According to DFT-HSE06, Nb2CuGe (#123) has an average volume per atom of 15.5 Å^3/atom. According to optPBE-vdW, BeHgS2 (#26) has an average volume per atom of 20.0 Å^3/atom. According to MACE-MPA-0 (machine-learned potential), ScAsTe (#129) has an average volume per atom of 22.0 Å^3/atom. At the DFT-HSE06 level, MgGeAs2 (I-42d) shows an average volume per atom of 24.6 Å^3/atom. According to PET-OMat-S (machine-learned potential), Ga4AlSb2As3 (R3m) has an average volume per atom of 26.4 Å^3/atom. At the optB86b-vdW level, NaLiCdO2 (#156) shows an average volume per atom of 12.6 Å^3/atom. At the DFT-HSE06 level, MgAgScTe3 (#8) shows an average volume per atom of 34.2 Å^3/atom. At the MACE-MPA-0 (machine-learned potential) level, RhCu (#123) shows an average volume per atom of 13.3 Å^3/atom. According to r²SCAN+D3(BJ)-ATM, Ba2Sr2AsSbCl2 (#10) has an average volume per atom of 35.6 Å^3/atom. At the PET-OMat-S (machine-learned potential) level, Cu5Ga (Cmmm) (-1% biaxial strain in the (001) plane) shows an average volume per atom of 12.2 Å^3/atom. According to WC, Sr2NiO2F2 (#139) has an average volume per atom of 13.8 Å^3/atom. At the PET-OMat-S (machine-learned potential) level, TaVSi2P2 (#99) shows an average volume per atom of 14.3 Å^3/atom.